r²SCAN predicts that an In atom (with a share of the trapped electrons; neighbours O at 2.20, 2.26, 2.30 and 2.53 Å; nearest metal Zn at 2.80 Å; 2.45 Å from the defect) at interstitial H (charge -1; as a hydroxyl; nearest metals In at 2.4 Å, In at 2.7 Å, In at 2.7 Å, In at 2.8 Å and Zn at 2.8 Å) in amorphous indium zinc oxide with an atomic In:Zn ratio of 2:1 (remark: such values missed their lab check, which had only other elements; a learned potential made the glass; the structure isn't a minimum in HSE06; it may ionize in a larger cell; metals trap two of the electrons, and in HSE06 such forms are almost never as stable as charge +1) has a quadrupole coupling C_Q of ¹¹⁵In of -322 MHz and a field-gradient asymmetry η of 0.58. rev-vdW-DF2 predicts that SiH2Cl adsorbed on Si-terminated TaSi2(10-12) precovered with 15.7 F per nm² (periodic surface cell of 1.53 square nanometres) (remark: the surface itself rearranges; the layer rearranges into a lower form than its reference; the layer has a lower arrangement that the search missed; the search may have missed a lower arrangement of the layer; may include a further rebuilding of the surface) has a shortest bond from adsorbate Si to surface Si of 2.40 Å, a Si-H bond length within the adsorbate of 1.49 Å and a Si-Cl bond length within the adsorbate of 2.07 Å. r²SCAN-D4/SMD//B3LYP-D4 predicts that the aqueous cleavage of the Si-O bond of SiF-O at a corner of the cube Si8O12, whose other corners bear H (a cluster model of SiO2) by HF with H3O⁺ (reactants plus 3 explicit H2O, preformed etchant complex conc. 1 M, associative mechanism) (remark: this method missed its lab check; the change with temperature is unreliable) has a log10 of the Eyring rate per bond in s⁻¹ (80 °C, 1 mol/L of preassociated etchant) of 0.1. rev-vdW-DF2 with HSE06 band edges predicts that Fe on the Li site (Fe_Li) in ferroelectric NbLiO3 in R3c (each chemical potential set to the energy per atom of the pure element) (remark: not checked against measurements) has a formation energy with Fermi level in mid gap of 1.40 eV and a most stable charge with Fermi level in mid gap of 2 e. RPBE gives a defect pair of O on the S site and a Mo vacancy (O_S–V_Mo) in molybdenite (MoS2) in P6_3/mmc (2H polytype, at the measured lattice, charge -2, C1 symmetry, local vibrational mode: the only one found about its light atoms) (remark: the structure may be metastable in r2SCAN) a harmonic wavenumber of 588 cm-1. HSE06-D3(BJ)//r²SCAN+rVV10 gives the reaction Sn(OCH3)2* + 2 F* → Sn vacancy + SnF2(OCH3)2(g) at a top Sn atom (originally bonded to 5 O and 1 F) on fluorinated rutile SnO2 (110) facet with 9.3 × 10¹⁴ F atoms/cm² (in-plane supercell area: 1.29 nm2) (remark: not checked against measurements; a state may be metastable; sensitive to the slab's thickness) a desorption energy of the etch product of 4.32 eV. PBEsol ΔSCF on r²SCAN+rVV10 geometries predicts that a surface Hf atom (bonded to 6 O, and to I of the adsorbate; 1.3 Å below the adsorbate-free surface's top heavy atom) beside reacted HI (split into I (on Hf) and H (on O)) on clean (-111)-oriented monoclinic HfO2 surface (surface coverage 0.76 nm⁻²) (remark: its lab check passed, but had no case like this; other products may be lower; less sure for a transition metal in a compound) has a core-level Hf 4f7/2 binding-energy shift (relative to the substrate's own line) of 0.01 eV. RPBE//rev-vdW-DF2 predicts that the Rh(acac)(CO)2* → Rh(acac)(CO)* + CO* step on Rh(211) with 7.9 NH per 100 Å² preadsorbed (1.78 nm² cell, acac: acetylacetonate) (remark: the barrier may be too high, as the path starts above the reactants' lowest state; the layer rearranges into a higher form than its reference, and a lower one may exist; it binds differently on the clean surface) has an energy of the transition state less that on the clean surface, both relative to the gas of 2.19 eV. ωB97X-D3(BJ) gives the entrance complex for the Nb(CH3)3Cl + CH3Cl abstraction channel of the gas-phase Nb(CH3)3Cl2 + CH3 reaction (doublet state) a Nb-Cl distance (bond that the reaction breaks) of 2.32 Å, a Nb-Cl Mayer bond order (bond that the reaction breaks) of 1.13, a C-Cl distance (bond that the reaction forms) of 3.61 Å and a C-Cl Mayer bond order (bond that the reaction forms) of 0.00. r²SCAN gives an O atom (bonded to 1 In and 2 Ga; 2.91 Å from the defect) at interstitial H (charge +1; as a hydroxyl; nearest metals Ga at 2.4 Å, Ga at 2.5 Å, Ga at 3.2 Å, Ga at 3.2 Å and In at 3.5 Å) in amorphous In-Ga-Zn oxide (In:Ga:Zn = 2:3:1) (remark: not checked against measurements; a learned potential made the glass; includes a lasting rearrangement of the glass; without the cell's charged background, about 0.2 eV higher per unit of positive charge; with the core hole its sign may differ) an initial-state O 1s binding-energy shift (relative to its element's mean in the defect-free film) of -0.44 eV and an initial-state O 1s binding-energy shift (relative to the same atom without the defect) of 0.17 eV. rev-vdW-DF2//r²SCAN+rVV10 predicts that the reaction Zr* + 4 F* + 4 HCOOH(g) → Zr(HCOO)4(g) + 4 HF(g) at the added Zr atom (originally bonded to 6 F) on β-ZrF4(100) bearing one additional ZrF4 unit (in-plane supercell area: 1.54 nm2) (remark: r2SCAN+rVV10 missed its lab check on which materials etch) has an overall reaction energy per atom removed of 2.38 eV. r²SCAN gives slip by 1/2[01-1] on (011) in TiGe2 in Fddd (between atomic planes 2.18 Å apart, axes b < a < c) (remark: not checked against measurements) a unstable stacking fault energy (relaxed only along the normal) of 1361 mJ/m², a fraction of the slip at the energy's maximum (relaxed only along the normal) of 0.31 and a greatest restoring stress (relaxed only along the normal) of 14.12 GPa. r²SCAN predicts that a Zn atom (bonded to 4 O; to 5 O without the defect; 3.65 Å from the defect) at an O vacancy (charge +2; the missing O was bonded to 1 In, 1 Ga and 1 Zn; nearest metals Zn at 2.7 Å, Zn at 2.7 Å, Ga at 2.8 Å, In at 3.1 Å and Ga at 3.6 Å) in amorphous In-Ga-Zn oxide (In:Ga:Zn = 2:1:2) (remark: not checked against measurements; a learned potential made the glass; includes a lasting rearrangement of the glass; without the cell's charged background, about 0.2 eV higher per unit of positive charge; with the core hole its sign may differ) has an initial-state Zn 1s binding-energy shift (relative to its element's mean in the defect-free film) of -0.45 eV and an initial-state Zn 1s binding-energy shift (relative to the same atom without the defect) of -0.32 eV. LAK on r²SCAN geometries predicts that an In atom (bonded to 6 O; 3.26 Å from the defect) at interstitial H (charge +1; as a hydroxyl; nearest metals In at 2.5 Å, In at 2.7 Å, In at 2.7 Å, In at 2.8 Å and In at 2.9 Å) in amorphous indium gallium oxide with an atomic In:Ga ratio of 2:1 (remark: such values missed their lab check, which had only other elements; a learned potential made the glass) has a quadrupole coupling C_Q of ¹¹⁵In of 206 MHz. rev-vdW-DF2 predicts that the dissociation of adsorbed Rh(CH2CHCH2)(CO)2 into adsorbed Rh(CH2CHCH)(CO)2 and adsorbed H on the Si-terminated (011) surface of MnP-type RhSi (b < a < c setting) precovered with 7.6 I per nm² (periodic surface cell of 1.58 square nanometres) (remark: this method missed its lab check on clean surfaces' barriers; an adsorbed state may be short-lived; the layer rearranges into a higher form than its reference, and a lower one may exist; only an estimate, as no saddle converged) has an activation barrier from the adsorbed reactant of 2.68 eV. RPBE//rev-vdW-DF2 predicts that AlH(CH3) adsorbed on Al/Sc-terminated Al3Sc(111) precovered with 3.0 (Cp) per nm² (2.03 nm² cell) (remark: the same calculation in rev-vdW-DF2 missed its lab check on clean surfaces; the surface itself rearranges; may include a further rebuilding of the surface) has a formation energy (against Al(s) and CH4(g)) of 0.44 eV. LAK on r²SCAN geometries gives an O atom (bonded to 2 In, 1 Ga and 1 Zn; 2.78 Å from the defect) at an O vacancy holding one H (charge -1; as H on metal; the missing O was bonded to 1 In, 1 Ga and 1 Zn; nearest metals Ga at 1.5 Å, Zn at 1.7 Å, In at 2.3 Å, Zn at 3.0 Å and Zn at 3.3 Å) in low-density a-InGaZnO4 (ρ = 5.24 g/cm³) (remark: such values missed their lab check; a learned potential made the glass; it may ionize in a larger cell; metals trap two of the electrons, and in HSE06 such forms are almost never as stable as charge +1) a quadrupole coupling C_Q of ¹⁷O of 3.38 MHz. r²SCAN gives a defect pair of Ag on the Zn site and Li on the Zn site (Ag_Zn–Li_Zn) in B4 ZnO (ground-state structure at each charge state q) (remark: not checked against measurements) a lowest principal value of the elastic dipole (positive if it expands the crystal) (charge 0) of 1.4 eV, a middle principal value of the elastic dipole (positive if it expands the crystal) (charge 0) of 2.2 eV and a highest principal value of the elastic dipole (positive if it expands the crystal) (charge 0) of 4.0 eV. PBEsol gives Nb_3 cluster on the clean TiC(100) surface (lowest-energy structure found, unreacted with the surface) (remark: the same calculation in r2SCAN+rVV10 missed its lab check; rests on an intact structure that is metastable against reacting with the surface; the program warned about an electronic state) a binding energy per atom against free atoms (positive if bound) of 6.29 eV. LC-ωPBE-D3(BJ)/SMD//B3LYP-D4 gives the aqueous AlF2(H2O)-NHAl(OH)2(H2O) + HF2⁻ reaction (Al–N cleavage, AlN cluster model) (3 additional explicit waters, etchant concentration 1 mol/L, via initial coordination of the entering group to the metal) (remark: this method missed its lab check; the change with temperature is unreliable; the metal has fewer neighbors than in many solids, so may react far more easily than its film; the metal may hold too few waters; ωB97M-V's barriers on metals are below measured ones; forms with a further bridge, which can be much lower, were left out) a log10 of the Eyring rate per bond in s⁻¹ (80 °C, 1 mol/L of etchant) of 7.4. rev-vdW-DF2 gives adsorbed HI on Mo(110) with preadsorbed (CH3)3CN at 2.9 per nm² (periodic surface cell of 1.75 square nanometres) (remark: this method missed its lab check on clean surfaces) an adsorption energy (negative if bound) of -0.65 eV. HISS gives an O vacancy with added N near the interface of amorphous SiO2 on amorphous InGaZnO4 (2.2 Å into the amorphous InGaZnO4 from interface 2) (remark: one site in one model; shallow levels aren't counted; the passivant doesn't stay bonded at the defect; the defect moves or rebonds away from this site; includes a wider rearrangement of the stack; a more oxidized form may be more stable) a stable charge with the Fermi level at the VBM of amorphous InGaZnO4 of 5 e and a stable charge with the Fermi level at the CBM of amorphous InGaZnO4 of -1 e. rev-vdW-DF2 predicts that SiH3 on Si-terminated tetragonal WSi2(112) with 8.0 preadsorbed Cl atoms per nm² (periodic surface cell of 1.24 square nanometres) (remark: the surface itself rearranges; the layer has a lower arrangement that the search missed; may include a further rebuilding of the surface) has a shortest bond from adsorbate Si to surface Si of 2.52 Å, a shortest bond from adsorbate Si to surface W of 2.59 Å, a shortest bond from adsorbate H to surface Si of 1.75 Å and a longest Si-H bond length within the adsorbate of 1.64 Å. G0W0@ωB97X-D3(BJ)//ωB97X-D3(BJ) gives gaseous W(CO)4(NMe3) (name: tetracarbonyl(trimethylamine)tungsten) (remark: not checked against measurements) a binding energy of occupied level 19 (counted from the highest, with levels of like energy grouped) of 17.7 eV, a binding energy of occupied level 20 (counted from the highest, with levels of like energy grouped) of 18.0 eV, a binding energy of occupied level 21 (counted from the highest, with levels of like energy grouped) of 18.6 eV, a binding energy of occupied level 22 (counted from the highest, with levels of like energy grouped) of 21.3 eV, a binding energy of occupied level 23 (counted from the highest, with levels of like energy grouped) of 24.3 eV and a binding energy of occupied level 24 (counted from the highest, with levels of like energy grouped) of 30.2 eV.